Calculated properties

Q: What does optB88-vdW give for wolframite-type WZnO$_{4}$?
A: The longitudinal sound velocity is 5.30 km/s, the transverse speed of sound is 2.59 km/s and the T$_{D}$ is 383 K.

Task: estimate the r²SCAN+D4 result for NaCl-type LiH.
Answer: longitudinal sound velocity 10.8 km/s, transverse speed of sound 7.38 km/s and T$_{D}$ 1197 K
Measurements on it find a longitudinal speed of sound of 10.67 km/s (polycrystal, 298 K, 6Li isotope, ultrasound), a transverse speed of sound of 6.75 km/s (polycrystal, 298 K, 7Li isotope, ultrasound) and a Debye temperature of 953 K (0 to 300 K, calorimetric, 7Li isotope, average over 0-300 K).

Q: What does vdW-DF2 give for InAs?
A: The longitudinal sound velocity is 3.65 km/s, the transverse speed of sound is 2.07 km/s and the T$_{D}$ is 213 K.
Measurements on it find a longitudinal speed of sound of 4.28 km/s, a transverse speed of sound of 2.35 km/s and a Debye temperature of 251 K (cubic).

Q: What does vdW-DF-cx give for L12 Rh$_{3}$Ti?
A: The longitudinal sound velocity is 6.44 km/s, the transverse speed of sound is 3.63 km/s and the T$_{D}$ is 497 K.
Experiment gives Rh3Ti (Pm-3m) a Debye temperature of 526 K (calorimetric).